First-principles data

S on O's site in monoclinic HfO2 in P21/c (on the O site with 3 Hf neighbours at a mean 2.08 Å, net spin 0 μB at charge 0 and 1 μB at charge -1) was studied in DFT-r2SCAN (remark: one charge would lose its carrier to a band; from an extrapolated curve; such barriers missed their lab check, and real ones can be far lower), where its classical activation energy for electron capture at charge 0, from the CC diagram equals 0.17 eV and its Marcus barrier for electron capture in charge state 0 equals 0.18 eV. Within HISS, the Fe_Si defect in Si-I (μ_tot(q = +1) = 3 μB, μ_tot(q = 0) = 4 μB) (remark: a lower electronic state was found; the spin is unsure; from an extrapolated curve; such barriers missed their lab check, and real ones can be far lower) is found to have a hole capture barrier Eb (classical, CCD, initial charge state q = 0) of 0.02 eV. The Re_Si defect in 4H-SiC in P63mc, #186 (at a cubic (k) Si lattice site, total spin moment 2 μB in the +1 charge state and 1 μB in the 0 charge state) was studied in DFT-r2SCAN (remark: such barriers missed their lab check, and real ones can be far lower), where its classical activation energy for electron capture at charge +1, from the CC diagram equals 0.74 eV, its Marcus barrier for electron capture in charge state +1 equals 0.42 eV, its hole capture barrier Eb (classical, CCD, initial charge state q = 0) equals 1.59 eV and its Marcus barrier for hole capture in charge state 0 equals 1.95 eV. The C_i defect in α-Ge (μ_tot(q = +1) = 1 μB, μ_tot(q = 0) = 0 μB) was studied in DFT-HSE06 (remark: the spin is unsure; from an extrapolated curve; such barriers missed their lab check, and real ones can be far lower), where its hole capture barrier Eb (classical, CCD, initial charge state q = 0) equals 0.00 eV.